First-principles data

r2SCAN+rVV10 run on LaLuSe3 (P21/m), (100) surface finished: γ_surf = 0.92 J m⁻²
r2SCAN+rVV10 run on BaCHF2 (0001) (P-3) finished: γ_surf = 0.14 J m⁻²
DFT (r2SCAN) run on LiRh2O4 (012) (Pmn2_1) finished: γ_surf = 1.34 J m⁻²
r2SCAN+rVV10 run on BiRh3Te2 (021) (Cmcm) finished: γ_surf = 0.79 J m⁻²
DFT (r2SCAN) run on Mg2Ni3Ga (R-3m), (10-14) surface, no spin finished: γ_surf = 1.82 J m⁻²
r2SCAN+rVV10 run on Yb3SiO (011) (Pnma) finished: γ_surf = 1.36 J m⁻²
DFT (LDA) run on cubic NiAs2 (221), no spin finished: γ_surf = 1.32 J m⁻²
DFT (r2SCAN) run on Cd2Ta2O7 (Fd-3m), (331) surface finished: γ_surf = 1.41 J m⁻²